Computed values

At the r2SCAN+U level, FeP<sub>2</sub>O<sub>7</sub> (P2<sub>1</sub>/m) (remark: without LO-TO splitting) shows a highest optical phonon frequency at Γ of 1126 1/cm.
According to DFT-r2SCAN, scandium vanadium oxide (Sc<sub>3</sub>VO<sub>7</sub>) (C222<sub>1</sub>) (remark: has imaginary modes; without LO-TO splitting) has a highest optical phonon frequency at Γ of 899 1/cm.